First-principles data

At the PBEsol level, rhombohedral Al2PAs (No. 160) (P = 1 GPa) shows a theoretical lowest direct bandgap of 2.099 eV.